Crystal & Symmetry & System & Method & Remark & Result & experiment \\
\hline
SSeSn(110) surface & I41md, #109 & 10.6 Å thin film & DFT-r2SCAN & - & calculated smallest direct gap 0.815 eV & - \\
C (carbon) & - & substitutional B impurity (BC) in a sheet, 1 out of 54 & DFT-PBE & doubtful: the k-mesh, or the interpolation on it, may be too coarse & substitution energy 0.58 eV & - \\
SrAgAs & P63/mmc & (11-20) surface, 4.4 Å film & DFT (LDA) & - & electron affinity 3.45 eV & - \\
CrB-type yttrium monosilicide(100) surface & - & 4.3 Å thin film & DFT-PBE & - & density of states within about 0.2 eV of the Fermi level 0.663 states/eV per atom & - \\
NbO (niobium monoxide) & - & (110) slab, thickness ≈ 8 Å, Ru substituted for the outermost Nb & DFT-PBEsol & - & mean distance to the nearest neighbour 2.019 Å; height between the outermost atoms 5.796 Å & - \\
α-cristobalite SiO2 & P41212 & - & HSE06@PBE & - & calculated widest gap near the Fermi level 7.428 eV; calculated gap between filled and empty levels 7.428 eV & SiO2 (phase not stated): band gap 9.0 eV (300 K) \\
As4CdZn & F222, #22 & - & PET-OMat-S (machine-learned potential) & - & highest zone-centre vibration of the computed cell 248.3 cm⁻¹; energy of mixing from CdAs2 and ZnAs2 in the I4122 structure -1.462 meV/atom & - \\
alpha-quartz germania(0001) surface & P3221, #154 & 7.7 Å thin film & DFT-r2SCAN & - & electron affinity 5.50 eV & - \\